Computed values

amorphous indium-gallium oxide (1:2 In:Ga), O atom (bonded to 3 Ga; 3.01 Å from the defect) at an O vacancy holding two H (charge +2; as one H on metal and a hydroxyl; the missing O was bonded to 2 In and 1 Ga; nearest metals Ga at 1.9 Å, In at 2.3 Å, In at 2.4 Å, In at 3.4 Å and Ga at 3.5 Å)
functional: HSE06 on r2SCAN geometries
remark: such values missed their lab check; a learned potential made the glass; includes a lasting rearrangement of the glass
¹⁷O NMR quadrupolar coupling parameter C_Q: 5.00 MHz

amorphous indium gallium zinc oxide with an atomic ratio of In:Ga:Zn = 1:3:6, O atom (bonded to 1 In, 1 Ga and 2 Zn; 3.14 Å from the defect) at an O vacancy (charge 0; the missing O was bonded to 3 In and 1 Zn; nearest metals In at 2.0 Å, Zn at 2.4 Å, In at 2.5 Å, In at 2.5 Å and In at 3.0 Å)
functional: HSE06 on r2SCAN geometries
remark: such values missed their lab check; a learned potential made the glass; it may ionize in a larger cell
¹⁷O NMR quadrupolar coupling parameter C_Q: 1.98 MHz

amorphous indium-gallium oxide (1:1 In:Ga), O atom (bonded to 2 In and 1 Ga; 3.04 Å from the defect) at an O vacancy (charge 0; the missing O was bonded to 3 In and 1 Ga; nearest metals In at 1.7 Å, In at 2.0 Å, In at 2.4 Å, Ga at 2.4 Å and Ga at 3.4 Å)
functional: r²SCAN
remark: such values missed their lab check; a learned potential made the glass
¹⁷O NMR quadrupolar coupling parameter C_Q: 4.73 MHz
EFG tensor asymmetry: 0.56

amorphous indium-zinc oxide (5:1 In:Zn), O atom (bonded to 3 In and 1 Zn; 2.95 Å from the defect) at an O vacancy holding two H (charge 0; as two H on metals; the missing O was bonded to 2 In and 1 Zn; nearest metals Zn at 2.0 Å, In at 2.2 Å, In at 2.5 Å, Zn at 2.7 Å and In at 3.5 Å)
functional: LAK on r2SCAN geometries
remark: such values missed their lab check; a learned potential made the glass; includes a lasting rearrangement of the glass
¹⁷O NMR quadrupolar coupling parameter C_Q: -3.04 MHz

amorphous Ga-Zn oxide (Ga:Zn = 2:1), O atom (bonded to 2 Ga and 1 Zn; 3.02 Å from the defect) at an O vacancy with one H 3.4 Å away (charge +1; as H on metal; the missing O was bonded to 2 Ga and 1 Zn; the metals nearest to the vacant site are Ga at 1.7 Å, Ga at 2.0 Å, Zn at 2.1 Å, Ga at 3.3 Å and Zn at 3.4 Å)
functional: LAK on r2SCAN geometries
remark: such values missed their lab check; a learned potential made the glass
¹⁷O NMR quadrupolar coupling parameter C_Q: 4.51 MHz

amorphous indium-gallium oxide (3:1 In:Ga), O atom (bonded to 2 In and 1 Ga; 3.35 Å from the defect) at interstitial H (charge -1; as a hydroxyl; nearest metals Ga at 2.3 Å, In at 2.7 Å, In at 2.8 Å, In at 2.9 Å and In at 3.1 Å)
functional: LAK on r2SCAN geometries
remark: such values missed their lab check; a learned potential made the glass; metals trap two of the electrons, and in HSE06 such forms are almost never as stable as charge +1; includes a lasting rearrangement of the glass
¹⁷O NMR quadrupolar coupling parameter C_Q: 4.08 MHz

reduced-density amorphous InGaZnO4 (ρ = 5.24 g cm⁻³), O atom (bonded to 2 Ga and 1 Zn; 3.87 Å from the defect) at an O vacancy with one H 4.2 Å away (charge -1; as H on metal; the missing O was bonded to 2 In and 1 Zn; the metals nearest to the vacant site are In at 1.6 Å, In at 1.8 Å, Zn at 2.2 Å, Zn at 2.6 Å and In at 3.4 Å)
functional: HSE06 on r2SCAN geometries
remark: such values missed their lab check; a learned potential made the glass; metals trap two of the electrons, and in HSE06 such forms are almost never as stable as charge +1; the sign means little, as η is near 1
¹⁷O NMR quadrupolar coupling parameter C_Q: -4.07 MHz

amorphous indium gallium zinc oxide with an atomic ratio of In:Ga:Zn = 5:1:3, O atom (bonded to 1 In and 3 Zn at 1.97 to 2.27 Å), defect-free, quenched sample 5
functional: LAK on r2SCAN geometries
remark: such values missed their lab check; a learned potential made the glass
¹⁷O NMR quadrupolar coupling parameter C_Q: -1.39 MHz

amorphous indium gallium zinc oxide with an atomic ratio of In:Ga:Zn = 1:4:1, O atom (bonded to 2 Ga and 1 Zn; 2.66 Å from the defect) at interstitial H (charge -1; as H on metal; nearest metals Ga at 1.7 Å, Zn at 1.9 Å, Ga at 2.5 Å, Ga at 2.6 Å and Ga at 3.2 Å)
functional: LAK on r2SCAN geometries
remark: such values missed their lab check; a learned potential made the glass; usually not the lowest form at this charge
¹⁷O NMR quadrupolar coupling parameter C_Q: 4.59 MHz

amorphous In-Ga oxide (In:Ga = 1:5), O atom (bonded to 3 Ga at 1.89 to 1.94 Å), defect-free, quenched sample 5
functional: LAK on r2SCAN geometries
remark: such values missed their lab check; a learned potential made the glass
¹⁷O NMR quadrupolar coupling parameter C_Q: 3.64 MHz

amorphous indium gallium zinc oxide with an atomic ratio of In:Ga:Zn = 1:1:4, O atom (bonded to 4 Zn; 3.40 Å from the defect) at interstitial H (charge -1; as a hydroxyl; nearest metals Zn at 2.3 Å, Zn at 2.7 Å, Zn at 2.7 Å, Ga at 2.8 Å and In at 2.8 Å)
functional: r²SCAN
remark: such values missed their lab check; a learned potential made the glass; metals trap two of the electrons, and in HSE06 such forms are almost never as stable as charge +1; includes a lasting rearrangement of the glass
¹⁷O NMR quadrupolar coupling parameter C_Q: 1.99 MHz
EFG tensor asymmetry: 0.51

amorphous indium gallium zinc oxide with an atomic ratio of In:Ga:Zn = 2:1:3, O atom (bonded to 1 In and 3 Zn at 1.93 to 2.48 Å), defect-free, quenched sample 6
functional: LAK on r2SCAN geometries
remark: such values missed their lab check; a learned potential made the glass; the sign means little, as η is near 1
¹⁷O NMR quadrupolar coupling parameter C_Q: 2.45 MHz

amorphous In-Ga-Zn oxide (In:Ga:Zn = 2:3:1), O atom (bonded to 1 In, 2 Ga and 1 Zn; 3.98 Å from the defect) at an O vacancy (charge +2; the missing O was bonded to 4 In; nearest metals In at 2.0 Å, In at 2.3 Å, In at 2.3 Å, In at 2.4 Å and Ga at 3.8 Å)
functional: LAK on r2SCAN geometries
remark: such values missed their lab check; a learned potential made the glass; includes a lasting rearrangement of the glass
¹⁷O NMR quadrupolar coupling parameter C_Q: 3.03 MHz

amorphous gallium-zinc oxide (1:1 Ga:Zn), O atom (bonded to 1 Ga and 3 Zn; to 1 Ga and 2 Zn without the defect; 3.77 Å from the defect) at an O vacancy (charge +2; the missing O was bonded to 2 Ga and 1 Zn; nearest metals Ga at 3.0 Å, Zn at 3.0 Å, Ga at 3.0 Å, Ga at 3.0 Å and Ga at 3.7 Å)
functional: r²SCAN
remark: such values missed their lab check; a learned potential made the glass; includes a lasting rearrangement of the glass
¹⁷O NMR quadrupolar coupling parameter C_Q: -3.56 MHz
EFG tensor asymmetry: 0.32

amorphous indium-zinc oxide (2:1 In:Zn), O atom (bonded to 1 In and 3 Zn; 1.97 Å from the defect) at interstitial H (charge +1; as a hydroxyl; nearest metals Zn at 2.4 Å, In at 2.5 Å, In at 2.6 Å, In at 2.7 Å and Zn at 2.8 Å)
functional: LAK on r2SCAN geometries
remark: such values missed their lab check; a learned potential made the glass
¹⁷O NMR quadrupolar coupling parameter C_Q: -2.04 MHz

amorphous indium gallium zinc oxide with an atomic ratio of In:Ga:Zn = 5:1:6, O atom (bonded to 2 In, 1 Ga and 1 Zn; 3.11 Å from the defect) at an O vacancy holding one H (charge -1; as H on metal; the missing O was bonded to 4 In; nearest metals In at 1.5 Å, In at 2.1 Å, In at 2.2 Å, In at 2.5 Å and Zn at 3.7 Å)
functional: HSE06 on r2SCAN geometries
remark: such values missed their lab check; a learned potential made the glass; it may ionize in a larger cell; metals trap two of the electrons, and in HSE06 such forms are almost never as stable as charge +1
¹⁷O NMR quadrupolar coupling parameter C_Q: 2.57 MHz